Calculated properties

CsMg4PAs2 (space group P4/mmm)
functional: AM05
remark: doubtful
conduction-band effective mass: 0.34 m_e

Ag2SrO2 (space group P-3m1)
functional: WC
electronic DOS in a window of about ±0.2 eV centered on the Fermi energy: 0.491 states/eV per atom

CaTiPb2O6 (space group F-43m), fixed CaZrPb2O6 cell
functional: DFT-HSE06
remark: doubtful: two programs disagree under PBEsol
calculated energy gap: 2.69 eV

La8Al2Sb2SeS3 (space group C2/m)
functional: r2SCAN+SOC
electronic DOS in a window of about ±0.4 eV centered on the Fermi energy: 0.513 states/eV per atom

Zr3Co3Zn2Hg (space group Amm2)
functional: DFT-r2SCAN
remark: doubtful
volume: 16.2 Å3/atom

Ge2H12B2N2 (space group P21/c)
functional: DFT (LDA)
conduction-band effective mass: 0.69 m_e

Ce2O2Cl5 (space group Cmmm)
functional: DFT-r2SCAN
volume: 27.1 Å3/atom

ZrSnSi2O8 (space group I-4), (001) biaxial strain, ε = +3%
functional: rigid-ion Morse (force field)
volume: 10.3 Å3/atom

InGa3P2As2 (space group P3m1)
functional: AM05
formation energy from the elements: -0.30 eV atom⁻¹

Hf2ZrTiO8 (space group C2/m)
functional: DFT-HSE06
calculated direct band gap: 4.126 eV
directional harmonic mean hole mass ⟨1/mh*⟩⁻¹: 2.037 m_e

pyrochlore Y2Mo2O7, at a pressure of 10 GPa
functional: DFT-PBEsol
net spin moment: 0.36 Bohr magnetons per atom

Mg2SnSiN4 (space group I-42m), at a pressure of 1.5 GPa
functional: TPSS
volume: 12.1 Å3/atom